formula, symmetry, system, theory, remark, maximum power factor divided by relaxation time at 300 K [×10¹⁰ W/(m K² s)], maximum power factor divided by relaxation time at 600 K [×10¹⁰ W/(m K² s)], maximum power factor divided by relaxation time at 900 K [×10¹⁰ W/(m K² s)]
Ba₂CaSnS₄, "P2/m, monoclinic", holes, r2SCAN + spin-orbit coupling, -, 21, 40, 46
ZnRh₂Se₄, "Fd3̄m, cubic", electron carriers, r2SCAN + spin-orbit coupling, "The undoped crystal's own electrons and holes change the coefficient by 10 μV/K or more up to 10¹⁸ per cm³ at 600 K and up to 10¹⁹ at 900 K, and the second set's often at heavier doping and lower temperature too. Those values hang on the gap, and on giving electrons and holes the same relaxation time. r2SCAN usually makes a gap too narrow. HSE06 gives these bands a gap of 1.17 eV", 12, 45, 81
RbMgBO₃, "P2₁3, cubic", holes, r2SCAN + spin-orbit coupling, "The holes are so heavy that they may hop rather than move in bands, which the calculation assumes", 17, 16, 14
wolframite-type scandium tantalate, "P2/c, monoclinic", holes, HSE06 + spin-orbit coupling, -, 21, 39, 45
Ca3Ge2As4, P21/c, holes, DFT-HSE06, -, 3.9, 10, 16
Ag₅VO₄F₂, "Amm2, orthorhombic", electron carriers, HSE06 + spin-orbit coupling, -, 5.2, 14, 25
arsenic dioxide, "Pnma, orthorhombic", electron carriers, r2SCAN + spin-orbit coupling, -, 12, 24, 36
Mg₄CdS₅, "I4̄m2, tetragonal", holes, r2SCAN + spin-orbit coupling, -, 16, 29, 40